First-principles data

melt-quenched amorphous Ge0.29Sb0.05Se0.66 by r²SCAN with HSE06's shift (remark: a learned potential made the glass) → real part of the refractive index at 1550 nm 2.557
amorphous Ge33Te67 by DFT-HSE06 (remark: a learned potential made the glass) → calculated band gap (tail states excluded) 1.23 eV
melt-quenched amorphous Sb0.12Te0.58Se0.3 by r²SCAN+rVV10 (remark: a learned potential made the glass) → volumetric mass density 5.500 g cm⁻³, elastic modulus 18.7 GPa, average coordination number 2.35, avg. bond length 2.742 Å, formation energy 0.0433 eV atom⁻¹
amorphous As27Ge13Se52S8 by r²SCAN+rVV10 (remark: a learned potential made the glass) → volumetric mass density 4.126 g cm⁻³, elastic modulus 15.8 GPa, average coordination number 2.53, avg. bond length 2.392 Å, formation energy -0.111 eV atom⁻¹